Computed values

## Cs2TlCoF6 (Immm)
r2SCAN+U results
hole mass (along c): 0.76 m_e
hole mass (along b): 1.1 m_e
hole mass (along a): 1.2 m_e

## CsRa2BiO5 (Immm)
r2SCAN meta-GGA results
hole mass (along c): 1.6 m_e
hole mass (along a): 3.3 m_e
hole mass (along b): 3.6 m_e

## magnesium niobate (C2/m)
r2SCAN meta-GGA results
hole mass (at 21° from the normal to the ab plane): 1.6 m_e
hole mass (along b): 3.3 m_e
hole mass (at 4° from [10−1]): 6.6 m_e

## orthorhombic silver difluoride
r2SCAN meta-GGA results
hole mass (along b): 2.2 m_e
hole mass (along a): 2.2 m_e
hole mass (along c): 3.0 m_e

## Na2TaNbN4 (P2/m)
r2SCAN meta-GGA results
hole mass (along a): 0.28 m_e
hole mass (along b): 0.28 m_e
hole mass (normal to the ab plane): 16 m_e

## BaCa2SbP (P4mm)
r2SCAN+rVV10 results
hole mass (in the ab plane): 1.5 m_e
hole mass (along c): 3.5 m_e

## HgCrTeO6 (C2/c)
r2SCAN meta-GGA results
hole mass (at 6° from the normal to the bc plane): 7.8 m_e
hole mass (at 6° from c): 14 m_e
hole mass (along b): 41 m_e

## BiCuPdTe3 (P212121)
r2SCAN+rVV10 results
hole mass (along a): 0.50 m_e
hole mass (along c): 0.74 m_e
hole mass (along b): 1.9 m_e

## C10H5ClO3 (P-1)
r2SCAN+rVV10 results
hole mass (at 11° from [111]): 9.1 m_e
hole mass (at 21° from [11−1]): 24 m_e

## C10H8Cl2CoN2 (P-1)
r2SCAN+rVV10 results
hole mass (at 18° from b): 20 m_e

## potassium tetrafluoroaurate (I4/mcm)
r2SCAN meta-GGA results
hole mass (in the ab plane): 4.8 m_e
hole mass (along c): 7.6 m_e

## K2MnCl2F2 (I4/mmm)
r2SCAN+U results
hole mass (in the ab plane): 11 m_e
hole mass (along c): 3.3 m_e

## Rb2HPO3 (Pnma)
r2SCAN meta-GGA results
hole mass (along b): 3.5 m_e
hole mass (along c): 4.5 m_e
hole mass (along a): 44 m_e

## Ba3OSe2 (C2/c)
r2SCAN+rVV10 results
hole mass (along a): 1.9 m_e
hole mass (along b): 6.4 m_e
hole mass (normal to the ab plane): 11 m_e

## La2BrCl5 (Pm)
r2SCAN+rVV10 results
hole mass (at 3° from [101]): 1.8 m_e
hole mass (along b): 1.9 m_e
hole mass (at 4° from [10−1]): 12 m_e

## Li2AmBr6 (P-31m)
r2SCAN+rVV10 results
hole mass (in the ab plane): 1.5 m_e
hole mass (along c): 5.8 m_e

## BiRu2O6 (P-31m)
r2SCAN meta-GGA results
hole mass (in the ab plane): 9.4 m_e
hole mass (along c): 18 m_e

## vanadyl arsenate (Pnma)
r2SCAN meta-GGA results
hole mass (along b): 1.8 m_e
hole mass (along a): 7.2 m_e
hole mass (along c): 11 m_e

## Sr6Bi2O11 (P1)
r2SCAN meta-GGA results
hole mass (at 8° from a): 2.5 m_e
hole mass (at 10° from the normal to the ac plane): 4.4 m_e

## BaGeSiS4 (P21/m)
r2SCAN+rVV10 results
hole mass (along b): 0.57 m_e
hole mass (at 33° from the normal to the ab plane): 2.5 m_e
hole mass (at 33° from a): 28 m_e

## Y2OS2 (P21/c)
r2SCAN meta-GGA results
hole mass (at 11° from c): 0.55 m_e
hole mass (at 11° from the normal to the bc plane): 2.8 m_e
hole mass (along b): 2.9 m_e

## (NH4)2S2O8 (P21/c)
r2SCAN+rVV10 results
hole mass (along [10−1]): 28 m_e
hole mass (along b): 37 m_e
hole mass (at 21° from the normal to the bc plane): 50 m_e

## ZnNiP2O7 (P21/c)
r2SCAN+U results
hole mass (along b): 3.6 m_e
hole mass (along c): 6.3 m_e

## hexagonal neodymium orthophosphate
r2SCAN meta-GGA results
hole mass (in the ab plane): 5.2 m_e
hole mass (along c): 2.8 m_e

## K2ClF6 (C2/m)
r2SCAN meta-GGA results
hole mass (at 9° from a): 15 m_e
hole mass (at 9° from the normal to the ab plane): 18 m_e

## CsK2TaO4 (I-42m)
r2SCAN meta-GGA results
hole mass (in the ab plane): 8.1 m_e
hole mass (along c): 24 m_e

## Sr4RuO6 (R-3c)
r2SCAN meta-GGA results
hole mass (in the ab plane): 3.8 m_e
hole mass (along c): 1.6 m_e

## AgFe2Br6Cl2 (P-1)
r2SCAN+U+rVV10 results
hole mass (at 13° from a): 1.7 m_e
hole mass (at 12° from the normal to the ac plane): 4.9 m_e
hole mass (along c): 39 m_e

## nickel orthophosphate (P21/c)
r2SCAN+U results
hole mass (along c): 5.4 m_e
hole mass (normal to the bc plane): 19 m_e
hole mass (along b): 33 m_e

## C9H8N2S (P43)
r2SCAN+rVV10 results
hole mass (in the ab plane): 16 m_e
hole mass (along c): 3.6 m_e

## Cs2MnAuCl6 (I4/mmm)
r2SCAN+U+rVV10 results
hole mass (in the ab plane): 0.78 m_e
hole mass (along c): 0.41 m_e

## V2OF7 (Pc)
r2SCAN+U+rVV10 results
hole mass (at 5° from a): 17 m_e
hole mass (at 5° from the normal to the ab plane): 30 m_e